r2SCAN run on underdense amorphous InGaZnO4 of density 5.24 g/cm³, In atom (bonded to 6 O; 2.91 Å from the defect) at an O vacancy with one H 2.4 Å away (charge -1; as H on metal; the missing O was bonded to 1 Ga and 2 Zn; the metals nearest to the vacant site are Zn at 1.5 Å, Ga at 1.6 Å, Zn at 1.6 Å, Zn at 3.5 Å and Ga at 3.6 Å) (remark: not checked against measurements; a learned potential made the glass; metals trap two of the electrons, and in HSE06 such forms are almost never as stable as charge +1; without the cell's charged background, about 0.2 eV higher per unit of positive charge; with the core hole its sign may differ) finished: In 1s XPS binding energy shift (initial-state approximation) referenced to the mean of all In sites in the defect-free film = -0.27 eV, initial-state In 1s core-level binding energy shift relative to the same atom in the defect-free structure = -0.05 eV
r2SCAN run on amorphous InGaZnO_x (In/Ga/Zn molar ratio 1/3/2), In atom (with a share of the trapped electrons; neighbours O at 2.09, 2.18, 2.38 and 2.40 Å; nearest metal Zn at 2.88 Å; 1.54 Å from the defect) at an O vacancy (charge 0; the missing O was bonded to 1 In, 1 Ga and 2 Zn; nearest metals In at 1.5 Å, Zn at 1.8 Å, Ga at 2.0 Å, Zn at 2.5 Å and Ga at 3.6 Å) (remark: not checked against measurements; a learned potential made the glass; with the core hole its sign may differ) finished: In 1s XPS binding energy shift (initial-state approximation) referenced to the mean of all In sites in the defect-free film = -0.08 eV, initial-state In 1s core-level binding energy shift relative to the same atom in the defect-free structure = 0.34 eV
r2SCAN run on amorphous InGaZnO_x (In/Ga/Zn molar ratio 3/1/1), In atom (bonded to 5 O; 3.52 Å from the defect) at interstitial H (charge -1; as a hydroxyl; nearest metals Ga at 2.5 Å, In at 2.6 Å, In at 2.6 Å, Ga at 2.6 Å and In at 3.1 Å) (remark: not checked against measurements; a learned potential made the glass; metals trap two of the electrons, and in HSE06 such forms are almost never as stable as charge +1; without the cell's charged background, about 0.2 eV higher per unit of positive charge; with the core hole its sign may differ) finished: In 1s XPS binding energy shift (initial-state approximation) referenced to the mean of all In sites in the defect-free film = 0.30 eV, initial-state In 1s core-level binding energy shift relative to the same atom in the defect-free structure = 0.56 eV
r2SCAN run on amorphous indium zinc oxide with an atomic In:Zn ratio of 5:1, In atom (with a share of the trapped electrons; neighbours O at 2.10, 2.17 and 2.23 Å; nearest metal Zn at 2.71 Å; 3.84 Å from the defect) at interstitial H (charge -1; as a hydroxyl; nearest metals Zn at 2.4 Å, Zn at 2.4 Å, Zn at 2.5 Å, In at 2.5 Å and In at 3.1 Å) (remark: not checked against measurements; a learned potential made the glass; metals trap two of the electrons, and in HSE06 such forms are almost never as stable as charge +1; includes a lasting rearrangement of the glass; without the cell's charged background, about 0.2 eV higher per unit of positive charge; with the core hole its sign may differ) finished: In 1s XPS binding energy shift (initial-state approximation) referenced to the mean of all In sites in the defect-free film = 0.57 eV, initial-state In 1s core-level binding energy shift relative to the same atom in the defect-free structure = 0.21 eV
r2SCAN run on amorphous indium gallium oxide with an atomic In:Ga ratio of 1:2, In atom (bonded to 5 O; to 6 O without the defect; 3.54 Å from the defect) at an O vacancy (charge 0; the missing O was bonded to 2 Ga; nearest metals Ga at 1.6 Å, Ga at 1.7 Å, Ga at 2.6 Å, In at 3.3 Å and In at 3.5 Å) (remark: not checked against measurements; a learned potential made the glass; with the core hole its sign may differ) finished: In 1s XPS binding energy shift (initial-state approximation) referenced to the mean of all In sites in the defect-free film = -0.09 eV, initial-state In 1s core-level binding energy shift relative to the same atom in the defect-free structure = 0.13 eV
r2SCAN run on amorphous indium zinc oxide with an atomic In:Zn ratio of 1:3, In atom (with a share of the trapped electrons; neighbours O at 2.20, 2.28, 2.29 and 2.31 Å; nearest metal Zn at 2.73 Å; 1.7 Å from the defect) at an O vacancy with one H 3.4 Å away (charge -1; as H on metal; the missing O was bonded to 3 In and 1 Zn; the metals nearest to the vacant site are In at 1.7 Å, Zn at 2.0 Å, Zn at 2.2 Å, Zn at 2.7 Å and Zn at 3.0 Å) (remark: not checked against measurements; a learned potential made the glass; it may ionize in a larger cell; metals trap two of the electrons, and in HSE06 such forms are almost never as stable as charge +1; without the cell's charged background, about 0.2 eV higher per unit of positive charge; with the core hole its sign may differ) finished: In 1s XPS binding energy shift (initial-state approximation) referenced to the mean of all In sites in the defect-free film = 0.25 eV, initial-state In 1s core-level binding energy shift relative to the same atom in the defect-free structure = -0.03 eV
r2SCAN run on amorphous InGaZnO_x (In/Ga/Zn molar ratio 2/1/3), In atom (bonded to 6 O; 3.65 Å from the defect) at an O vacancy holding one H (charge +1; as H on metal; the missing O was bonded to 4 In; nearest metals In at 2.1 Å, In at 2.2 Å, In at 2.4 Å, In at 2.7 Å and Zn at 3.0 Å) (remark: not checked against measurements; a learned potential made the glass; without the cell's charged background, about 0.2 eV higher per unit of positive charge; with the core hole its sign may differ) finished: In 1s XPS binding energy shift (initial-state approximation) referenced to the mean of all In sites in the defect-free film = -0.05 eV, initial-state In 1s core-level binding energy shift relative to the same atom in the defect-free structure = 0.17 eV
r2SCAN run on amorphous In-Ga-Zn oxide (In:Ga:Zn = 2:3:1), In atom (bonded to 5 O; to 6 O without the defect; 2.85 Å from the defect) at interstitial H (charge +1; as a hydroxyl; nearest metals Ga at 2.5 Å, In at 2.7 Å, In at 2.9 Å, Zn at 3.1 Å and Ga at 3.1 Å) (remark: not checked against measurements; a learned potential made the glass; without the cell's charged background, about 0.2 eV higher per unit of positive charge; with the core hole its sign may differ) finished: In 1s XPS binding energy shift (initial-state approximation) referenced to the mean of all In sites in the defect-free film = 0.32 eV, initial-state In 1s core-level binding energy shift relative to the same atom in the defect-free structure = 0.19 eV
r2SCAN run on amorphous InGaZnO_x (In/Ga/Zn molar ratio 5/1/6), In atom (with a share of the trapped electrons; neighbours O at 2.08, 2.17, 2.23 and 2.39 Å; nearest metal In at 2.96 Å; 3.98 Å from the defect) at an O vacancy holding one H (charge -1; as H on metal; the missing O was bonded to 4 Zn; nearest metals Zn at 1.8 Å, Zn at 1.9 Å, Zn at 2.1 Å, Zn at 2.1 Å and Ga at 3.5 Å) (remark: not checked against measurements; a learned potential made the glass; it may ionize in a larger cell; metals trap two of the electrons, and in HSE06 such forms are almost never as stable as charge +1; without the cell's charged background, about 0.2 eV higher per unit of positive charge; with the core hole its sign may differ) finished: In 1s XPS binding energy shift (initial-state approximation) referenced to the mean of all In sites in the defect-free film = -0.19 eV, initial-state In 1s core-level binding energy shift relative to the same atom in the defect-free structure = -0.09 eV
r2SCAN run on amorphous In-Ga-Zn oxide (In:Ga:Zn = 10:1:1), In atom (bonded to 5 O; 3.38 Å from the defect) at interstitial H (charge +1; as a hydroxyl; nearest metals In at 2.6 Å, Ga at 2.7 Å, In at 2.7 Å, In at 3.3 Å and In at 3.4 Å) (remark: not checked against measurements; a learned potential made the glass; includes a lasting rearrangement of the glass; without the cell's charged background, about 0.2 eV higher per unit of positive charge; with the core hole its sign may differ) finished: In 1s XPS binding energy shift (initial-state approximation) referenced to the mean of all In sites in the defect-free film = -0.11 eV, initial-state In 1s core-level binding energy shift relative to the same atom in the defect-free structure = 0.02 eV
r2SCAN run on amorphous indium gallium oxide with an atomic In:Ga ratio of 2:1, In atom (bonded to 5 O; 3.60 Å from the defect) at interstitial H (charge -1; as H on metal; nearest metals Ga at 1.6 Å, In at 2.1 Å, In at 2.6 Å, In at 3.2 Å and In at 3.5 Å) (remark: not checked against measurements; a learned potential made the glass; usually not the lowest form at this charge; without the cell's charged background, about 0.2 eV higher per unit of positive charge; with the core hole its sign may differ) finished: In 1s XPS binding energy shift (initial-state approximation) referenced to the mean of all In sites in the defect-free film = 0.09 eV, initial-state In 1s core-level binding energy shift relative to the same atom in the defect-free structure = -0.07 eV
r2SCAN run on amorphous indium gallium oxide with an atomic In:Ga ratio of 3:1, In atom (bonded to 5 O; 3.82 Å from the defect) at an O vacancy (charge 0; the missing O was bonded to 4 In; nearest metals In at 1.7 Å, In at 2.2 Å, In at 2.4 Å, In at 2.8 Å and In at 3.3 Å) (remark: not checked against measurements; a learned potential made the glass; it may ionize in a larger cell; with the core hole its sign may differ) finished: In 1s XPS binding energy shift (initial-state approximation) referenced to the mean of all In sites in the defect-free film = 0.08 eV, initial-state In 1s core-level binding energy shift relative to the same atom in the defect-free structure = -0.03 eV
r2SCAN run on amorphous InGaZnO_x (In/Ga/Zn molar ratio 3/1/2), In atom (bonded to 6 O; to 5 O without the defect; 3.85 Å from the defect) at an O vacancy with one H 4.0 Å away (charge -1; as H on metal; the missing O was bonded to 2 In and 2 Zn; the metals nearest to the vacant site are In at 1.3 Å, In at 1.7 Å, In at 2.8 Å, Zn at 3.8 Å and Ga at 3.8 Å) (remark: not checked against measurements; a learned potential made the glass; metals trap two of the electrons, and in HSE06 such forms are almost never as stable as charge +1; without the cell's charged background, about 0.2 eV higher per unit of positive charge; with the core hole its sign may differ) finished: In 1s XPS binding energy shift (initial-state approximation) referenced to the mean of all In sites in the defect-free film = -0.11 eV, initial-state In 1s core-level binding energy shift relative to the same atom in the defect-free structure = 0.04 eV
r2SCAN run on amorphous InGaZnO_x (In/Ga/Zn molar ratio 4/1/1), In atom (neighbours O at 2.12, 2.15, 2.18, 2.21 and 2.22 Å; H at 1.80 Å; nearest metal In at 3.00 Å; 1.8 Å from the defect) at an O vacancy with one H 4.0 Å away (charge -1; as H on metal; the missing O was bonded to 4 In; the metals nearest to the vacant site are In at 1.7 Å, In at 1.9 Å, In at 2.0 Å, Zn at 3.7 Å and Ga at 3.8 Å) (remark: not checked against measurements; a learned potential made the glass; metals trap two of the electrons, and in HSE06 such forms are almost never as stable as charge +1; without the cell's charged background, about 0.2 eV higher per unit of positive charge; with the core hole its sign may differ) finished: In 1s XPS binding energy shift (initial-state approximation) referenced to the mean of all In sites in the defect-free film = -0.07 eV, initial-state In 1s core-level binding energy shift relative to the same atom in the defect-free structure = 0.08 eV
r2SCAN run on amorphous In-Zn oxide (In:Zn = 2:1), In atom (neighbours O at 2.09, 2.10, 2.11, 2.17 and 2.48 Å; H at 1.87 Å; nearest metal Zn at 3.21 Å; 1.87 Å from the defect) at an O vacancy holding two H (charge 0; as two H on metals; the missing O was bonded to 3 In and 1 Zn; nearest metals In at 2.0 Å, In at 2.1 Å, In at 2.4 Å, Zn at 2.7 Å and In at 3.3 Å) (remark: not checked against measurements; a learned potential made the glass; with the core hole its sign may differ) finished: In 1s XPS binding energy shift (initial-state approximation) referenced to the mean of all In sites in the defect-free film = -0.45 eV, initial-state In 1s core-level binding energy shift relative to the same atom in the defect-free structure = 0.12 eV
r2SCAN run on amorphous indium zinc oxide with an atomic In:Zn ratio of 1:1, In atom (bonded to 5 O; 3.95 Å from the defect) at an O vacancy holding one H (charge +1; as H on metal; the missing O was bonded to 1 In and 3 Zn; nearest metals Zn at 2.0 Å, In at 2.2 Å, Zn at 2.3 Å, In at 3.0 Å and Zn at 3.1 Å) (remark: not checked against measurements; a learned potential made the glass; includes a lasting rearrangement of the glass; without the cell's charged background, about 0.2 eV higher per unit of positive charge; with the core hole its sign may differ) finished: In 1s XPS binding energy shift (initial-state approximation) referenced to the mean of all In sites in the defect-free film = 0.38 eV, initial-state In 1s core-level binding energy shift relative to the same atom in the defect-free structure = 0.24 eV
r2SCAN run on amorphous In-Ga oxide (In:Ga = 1:1), In atom (bonded to 6 O; 2.97 Å from the defect) at interstitial H (charge -1; as H on metal; nearest metals Ga at 1.8 Å, In at 1.9 Å, In at 3.0 Å, In at 3.6 Å and In at 3.7 Å) (remark: not checked against measurements; a learned potential made the glass; usually not the lowest form at this charge; includes a lasting rearrangement of the glass; without the cell's charged background, about 0.2 eV higher per unit of positive charge; with the core hole its sign may differ) finished: In 1s XPS binding energy shift (initial-state approximation) referenced to the mean of all In sites in the defect-free film = -0.76 eV, initial-state In 1s core-level binding energy shift relative to the same atom in the defect-free structure = -0.16 eV
r2SCAN run on am-In2O3, In atom (bonded to 6 O; 3.24 Å from the defect) at two interstitial H from a split H2 (charge 0; as one H on metal and a hydroxyl; the metals nearest to either H are In at 1.9 Å, In at 2.1 Å, In at 2.6 Å, In at 2.6 Å and In at 3.1 Å) (remark: not checked against measurements; a learned potential made the glass; includes a lasting rearrangement of the glass; with the core hole its sign may differ) finished: In 1s XPS binding energy shift (initial-state approximation) referenced to the mean of all In sites in the defect-free film = -0.09 eV, initial-state In 1s core-level binding energy shift relative to the same atom in the defect-free structure = -0.13 eV
r2SCAN run on amorphous indium zinc oxide with an atomic In:Zn ratio of 1:2, In atom (bonded to 4 O and 1 H; to 5 O without the defect; 2.11 Å from the defect) at interstitial H (charge -1; as H on metal; nearest metals Zn at 1.8 Å, In at 2.0 Å, In at 2.1 Å, Zn at 2.9 Å and Zn at 2.9 Å) (remark: not checked against measurements; a learned potential made the glass; usually not the lowest form at this charge; includes a lasting rearrangement of the glass; without the cell's charged background, about 0.2 eV higher per unit of positive charge; with the core hole its sign may differ) finished: In 1s XPS binding energy shift (initial-state approximation) referenced to the mean of all In sites in the defect-free film = 0.23 eV, initial-state In 1s core-level binding energy shift relative to the same atom in the defect-free structure = 0.06 eV
r2SCAN run on amorphous InGaZnO_x (In/Ga/Zn molar ratio 5/1/3), In atom (bonded to 5 O; 3.75 Å from the defect) at interstitial H (charge -1; as H on metal; nearest metals Zn at 1.7 Å, In at 1.9 Å, Zn at 2.6 Å, In at 3.2 Å and In at 3.3 Å) (remark: not checked against measurements; a learned potential made the glass; usually not the lowest form at this charge; includes a lasting rearrangement of the glass; without the cell's charged background, about 0.2 eV higher per unit of positive charge; with the core hole its sign may differ) finished: In 1s XPS binding energy shift (initial-state approximation) referenced to the mean of all In sites in the defect-free film = 0.11 eV, initial-state In 1s core-level binding energy shift relative to the same atom in the defect-free structure = 0.05 eV
r2SCAN run on amorphous InGaZnO_x (In/Ga/Zn molar ratio 3/2/1), In atom (bonded to 6 O; to 5 O without the defect; 2.35 Å from the defect) at an O vacancy (charge +2; the missing O was bonded to 1 In and 2 Ga; nearest metals Ga at 1.7 Å, In at 2.3 Å, Ga at 2.9 Å, Ga at 3.0 Å and In at 3.5 Å) (remark: not checked against measurements; a learned potential made the glass; without the cell's charged background, about 0.2 eV higher per unit of positive charge; with the core hole its sign may differ) finished: In 1s XPS binding energy shift (initial-state approximation) referenced to the mean of all In sites in the defect-free film = 0.26 eV, initial-state In 1s core-level binding energy shift relative to the same atom in the defect-free structure = 0.09 eV
r2SCAN run on amorphous indium zinc oxide with an atomic In:Zn ratio of 1:5, In atom (with a share of the trapped electrons; neighbours O at 2.14, 2.17, 2.22 and 2.37 Å; nearest metal Zn at 2.55 Å; 3.0 Å from the defect) at an O vacancy holding one H (charge -1; as H on metal; the missing O was bonded to 4 Zn; nearest metals Zn at 1.9 Å, Zn at 1.9 Å, Zn at 2.0 Å, Zn at 2.5 Å and In at 3.0 Å) (remark: not checked against measurements; a learned potential made the glass; it may ionize in a larger cell; metals trap two of the electrons, and in HSE06 such forms are almost never as stable as charge +1; without the cell's charged background, about 0.2 eV higher per unit of positive charge; with the core hole its sign may differ) finished: In 1s XPS binding energy shift (initial-state approximation) referenced to the mean of all In sites in the defect-free film = 0.00 eV, initial-state In 1s core-level binding energy shift relative to the same atom in the defect-free structure = -0.31 eV